PET-OMat-S (machine-learned potential) gives WNiCuAl in P4mm, No. 99 a compression modulus of 184 GPa.

DFT (LDA) gives CuSbSe2 in P3m1 an electronic DOS in a window of about ±0.2 eV centered on the Fermi energy of 0.528 states/eV per atom and an average electron speed at the Fermi level of 4.072 10⁵ m/s.